First-principles data

crystal, space group, system, theory, remark, result
cubic FeYF₆, Fm3̄m, -, r2SCAN, -, largest single-site spin moment (m_max) 4.208 Bohr magnetons
trigonal Ta₂ZrSiC₄, P3m1, -, HISS+SOC, -, computed energy band gap 0.00 eV
orthorhombic PdCs₂S₂, Immm, "P-on-S substitution (P_S), substitution level 1/14", HSE06, -, substitution energy 1.75 eV
infinite-layer NiLaO₂, -, "Ba-on-La substitution (Ba_La), substitution level 1/8", r2SCAN, -, "near-Fermi-level density of states (DOS, window half-width ≈ 0.4 eV) 0.104 states/eV per atom; spin polarisation in the vicinity of the Fermi level 57.08 %"
tetragonal Pd₇Ti (100) surface, I4/mmm, 5.8 Å thick layer, PBEsol, -, surface formation energy 2.06 J/m2
monoclinic Sc₄As₂SeS, P2/m, "neutral vacancy on the Sc sublattice (V_Sc) (next to 3 As, 2 S and 1 Se), 32-atom supercell", PBEsol, -, "near-Fermi-level density of states (DOS, window half-width ≈ 0.4 eV) 0.303 states/eV per atom"
orthorhombic W₃Ti (010) surface, Immm, 4.4 Å thick layer, SevenNet-0 (machine-learned potential), -, surface formation energy 2.77 J/m2
monoclinic Ni₂Hf₂Si₃, P2₁/m, "neutral vacancy on the Si sublattice (V_Si) (6-fold site), 28-atom supercell, elemental reference states", MACE-MPA-0 (machine-learned potential), -, defect formation energy 3.10 eV
hexagonal CoKCl₃, P6₃/mmc, -, r2SCAN, -, magnetization M 0.60 μ_B/atom
Bi₂Se₂Te, -, nanosheet, r2SCAN, -, a 4.238 Å; vertical distance between the top and bottom atoms 7.104 Å
orthorhombic Mo₂Si₃C₅ (010) surface, Imm2, 7.6 Å thick layer, r2SCAN, -, average nearest-neighbour interatomic distance 1.857 Å; extent of the slab's atomic coordinates along the surface normal 6.383 Å; minimum atomic pair distance r_min 1.796 Å
rhombohedral VTi₂Hf₂N₅, R3̄m, -, HSE06, doubtful: it includes the strain energy of another functional's geometry, formation energy from the elements -1.59 eV per atom